Task: estimate the r2SCAN result for RhNb2Hf2 in I4/mmm.
Answer: density of states at the Fermi level with spin-orbit coupling 0.95 per eV per atom and atomization energy per atom with SOC 6.41 eV atom⁻¹

Task: estimate the r2SCAN result for Mo2InTlO8 in Pnma.
Answer: In 5p PDOS per atom integrated over occupied states 0.7, VBM-referenced center of mass of the occupied In 5p partial DOS -3.74 eV, Mo 4d PDOS per atom integrated over occupied states 3.4, VBM-referenced center of mass of the occupied Mo 4d partial DOS -3.59 eV, O 2p PDOS per atom integrated over occupied states 4.7 and VBM-referenced center of mass of the occupied O 2p partial DOS -1.91 eV

Task: estimate the r2SCAN result for GaBiSr3O6 in P21/c.
Answer: r2SCAN band gap without spin-orbit coupling 2.54 eV

Task: estimate the r2SCAN result for La4Au3In in Pmm2.
Answer: Fermi-level density of states 0.82 per eV per atom

Task: estimate the r²SCAN+rVV10 result for OsCs2Br5Cl in I4mm.
Answer: formation energy -1.21 eV atom⁻¹

Task: estimate the r2SCAN result for Sr3Pt2Sn3 in Cmcm.
Answer: free-carrier plasma energy without interband screening 3.24 eV, lowest principal unscreened plasma frequency 2.25 eV, lowest volume plasmon energy Ep 11.71 eV, solar energy absorption of an opaque layer 49 %, fraction of daylight transmitted by a 10-nm-thick film 36 % and hyperbolic window width 0.00 eV

Q: What does r2SCAN give for HfCe3Li3S8 in R-3m?
A: The modulus of the hafnium nuclear quadrupole coupling e²Qq/h is 3.96 MHz and the highest-frequency Hf NQR line is 0.848 MHz.

Q: What does r²SCAN+rVV10 give for C16H16Cl2N4O6 in P-1?
A: The energy spacing of the two uppermost valence bands is 0.09 eV.

Q: What does r2SCAN give for TiAmCdSbO7 in Imma?
A: The hole effective mass along [010] is 2.1 m_0 and the effective hole mass parallel to a is 6.3 m_0.

Q: What does r²SCAN+rVV10 give for C12H11N5O2S in Pc?
A: The average Bader volume of C is 10.0 Å3, the average Bader volume of H is 4.9 Å3, the average Bader volume of O is 16.9 Å3, the average Bader volume of N is 12.3 Å3 and the average Bader volume of S is 30.2 Å3.

Q: What does r2SCAN give for Ta2Ac2O7Cl2 in C2/m?
A: The electric field gradient Vzz at Cl is 2.71 ×10²¹ V/m², the Cl quadrupolar asymmetry parameter ηQ is 0.63, the modulus of the chlorine nuclear quadrupole coupling e²Qq/h is 5.35 MHz and the highest-frequency Cl NQR line is 2.85 MHz.

Task: estimate the r2SCAN result for GaY4N3 in P63/mmc.
Answer: Drude plasma frequency 3.47 eV, Fermi velocity vF (rms) 5.92 ×10⁵ m/s, electrical resistivity times electron MFP 24.5 ×10⁻¹⁶ Ω m², minimum plasma frequency 0.97 eV, ωp,max 4.20 eV and resistivity–mean free path product along the best axis 16.8 ×10⁻¹⁶ Ω m²

Task: estimate the r2SCAN result for Be5Ir in F-43m.
Answer: electric field gradient Vzz at Ir 0.00 ×10²¹ V/m²

Q: What does r²SCAN+rVV10 give for NH4BeF3 in P21/c?
A: The N 2p PDOS per atom integrated over occupied states is 4.2, the VBM-referenced center of mass of the occupied N 2p partial DOS is -4.86 eV, the H 1s PDOS per atom integrated over occupied states is 0.4, the VBM-referenced center of mass of the occupied H 1s partial DOS is -5.03 eV, the F 2p PDOS per atom integrated over occupied states is 5.6 and the VBM-referenced center of mass of the occupied F 2p partial DOS is -1.40 eV.

Q: What does r2SCAN give for Sn3Pt4YBa2 in P-4m2?
A: The closest Pt–Sn contact distance is 2.70 Å, the closest Y–Pt contact distance is 2.83 Å and the closest Ba–Pt contact distance is 3.51 Å.

Task: estimate the r²SCAN+rVV10 result for C3H6N2O2S in P21/c.
Answer: closest H–N contact distance 1.01 Å, closest C–H contact distance 1.09 Å, closest C–O contact distance 1.22 Å and closest C–S contact distance 1.77 Å

Q: What does r2SCAN give for Al5Zn12La2 in R-3m (remark: metallic, and in good metals electrons carry most of the heat)?
A: The Pugh ratio (K/G) is 2.00, the P-wave velocity VP is 4.75 km s⁻¹, the sound velocity vT (shear mode) is 2.60 km s⁻¹, the Debye-averaged speed of sound is 2.90 km s⁻¹, the Debye temperature (ΘD) is 337 K and the minimum lattice thermal conductivity κ_min is 0.84 W m⁻¹ K⁻¹.

Q: What does r2SCAN give for AlZnPd14 in P4/mmm?
A: The modulus of the aluminum nuclear quadrupole coupling e²Qq/h is 1.47 MHz and the highest-frequency Al NQR line is 0.441 MHz.

Q: What does r2SCAN give for BaPd3Sn2 in P6/mmm?
A: The intensity reflection coefficient at 450 nm is 45 %, the intensity reflection coefficient at 550 nm is 54 %, the intensity reflection coefficient at 633 nm is 52 % and the intensity reflection coefficient at 650 nm is 51 %.

Q: What does r2SCAN give for AlIr3Ca2 in R-3m?
A: The partial DOS of Ca 3d states at EF per eV and Ca atom is 0.17, the partial DOS of Ir 5d states at EF per eV and Ir atom is 0.89 and the partial DOS of Al 3p states at EF per eV and Al atom is 0.30.

Task: estimate the r²SCAN+rVV10 result for C16H14N4S2 in Pc.
Answer: average partial charge on carbon by Bader partitioning 0.24 e, average partial charge on hydrogen by Bader partitioning 0.08 e, average partial charge on nitrogen by Bader partitioning -1.28 e and average partial charge on sulfur by Bader partitioning 0.10 e

Task: estimate the r²SCAN+rVV10 result for plumboselite (Pb3O2(SeO3)) in Cmc21.
Answer: ΔE_hull 0.0 meV per atom, cohesive energy 4.15 eV atom⁻¹, ρ_calc 8.08 g/cm3 and ΔEf with SOC -1.144 eV atom⁻¹
Experimentally, Pb3O2(SeO3) (Cmc21) has a density of 7.952 g/cm³ (plumboselite, orthorhombic, calculated from X-ray cell).

Task: estimate the r2SCAN result for MnYGe in P4/nmm.
Answer: lightness (L*) 75, CIELAB a* 3, CIELAB yellow-blue coordinate b* 4 and colour coordinate C* (CIELAB) 5

Q: What does r2SCAN give for MgPtBi in F-43m?
A: The average partial charge on magnesium by Bader partitioning is 1.61 e, the average partial charge on platinum by Bader partitioning is -1.75 e and the average partial charge on bismuth by Bader partitioning is 0.14 e.